We ran r²SCAN+U on Fe2TiO5 (P-1) and found that its theoretical band gap is 2.36 eV. Experimentally, Fe2TiO5 (pseudobrookite, Cmcm) has a band gap of 2.3 eV (single crystal, approximate value).
We ran HSE06 on Be$_{4}$MgSe$_{4}$S (R3m, No. 160) and found that its theoretical band gap is 3.53 eV.
When BeHg$_{3}$S$_{4}$ (I$\bar{4}$2m, No. 121) is calculated with an optimally tuned hybrid with spin-orbit coupling, the theoretical band gap is 1.53 eV.
We ran r²SCAN+rVV10 on hexagonal GeSb2Te4 (R-3m) and found that its theoretical band gap is 0.32 eV.